First-principles data

MnIr3 (P4/mmm, #123), +2.25% biaxial strain in the (110) plane / PBEsol+SOC (remark: not the ground state) / total magnetic moment per atom 0.0 μB/atom
hexagonal FeGe, -3.6% uniaxial strain along [1-100] / rev-vdW-DF2 / total magnetic moment per atom 0.7 μB/atom [experiment: unstrained FeGe (B20, P213): saturation moment per atom 0.5 μB (bulk, field-saturated helimagnet)]
SrMoF6 (C2/m, #12), +1.5% biaxial strain in the (100) plane / DFT-r2SCAN (remark: doubtful: it relaxed to a cell whose proportions differ from the given one's by over 8%) / total magnetic moment per atom 0.2 μB/atom
Sr2EuAl (P4mm, #99) / r²SCAN+SOC / total magnetic moment per atom 1.9 μB/atom
Fe2BiSbO8 (Immm) / DFT-PBEsol / total magnetic moment per atom 0.0 μB/atom
Mo2Co3Ag (P-6m2), on the lattice of Mo2Co3Ni / AM05 (remark: doubtful: the cells may be in different spin or electronic states, so their differences needn't come from the stated change) / total magnetic moment per atom 0.1 μB/atom
Ca2IrNi (R3m, #160) / HSE06+D3(BJ) / total magnetic moment per atom 0.1 μB/atom
Eu4Sb2O (I4/mmm) / DFT-r2SCAN / total magnetic moment per atom 4.0 μB/atom
Ru3PtNi2 (P3m1, #156) / DFT-PBEsol / total magnetic moment per atom 0.2 μB/atom
YCo2P2 (I4/mmm, #139), -2.4% biaxial strain in the (100) plane / DFT-HSE06 / total magnetic moment per atom 0.4 μB/atom
1T-VSe2 (P-3m1, #164), +0.8% biaxial strain in the (0001) plane / SCAN / total magnetic moment per atom 0.3 μB/atom
GdCuMnGe2 (I-4m2) / HISS / total magnetic moment per atom 2.3 μB/atom
MnFe2Co3 (P4/mmm, #123), -1.2% biaxial strain in the (110) plane / HISS / total magnetic moment per atom 2.4 μB/atom
La2CrMoO8 (C2, #5) / AM05 / total magnetic moment per atom 0.2 μB/atom
NiCoO2 (R-3m), on the lattice of PtCoO2 / AM05 / total magnetic moment per atom 0.0 μB/atom
CaFe2I6 (C2/m, #12), on the lattice of PbFe2I6 / rVV10 (remark: doubtful: the cell isn't fully relaxed) / total magnetic moment per atom 0.9 μB/atom